{"formula": "low quartz (SiO2)", "case": "complex formed by a Ge-for-Si substitution and a Cu interstitial defect, charge +2, spin 1/2, about C1 symmetry, nucleus: O with 1 Si at 1.68 Å, 1 Ge at 1.78 Å and 1 Cu at 2.16 Å, 2.16 Å from the atom with the most spin", "xc": "HSE06 hybrid DFT", "oxygen-17 hyperfine interaction tensor eigenvalue closest to zero [MHz]": -21.1, "¹⁷O principal hyperfine coupling constant (middle by magnitude) [MHz]": -21.2, "¹⁷O principal hyperfine coupling constant (largest in magnitude) [MHz]": -44.6, "A_iso^core(¹⁷O) [MHz]": 5.58}
{"formula": "monoclinic HfO2", "case": "complex formed by a Ta-for-Hf substitution and a N interstitial defect, charge +1, spin 1/2, about C1 symmetry, nucleus: O with 1 Ta at 2.00 Å and 2 Hf at 2.09 to 2.14 Å, 2.93 Å from the atom with the most spin", "xc": "HSE06 hybrid DFT", "remark": "this charge is never the stable one", "oxygen-17 hyperfine interaction tensor eigenvalue closest to zero [MHz]": -1.19, "¹⁷O principal hyperfine coupling constant (middle by magnitude) [MHz]": -1.86, "¹⁷O principal hyperfine coupling constant (largest in magnitude) [MHz]": -10.4, "A_iso^core(¹⁷O) [MHz]": 2.02}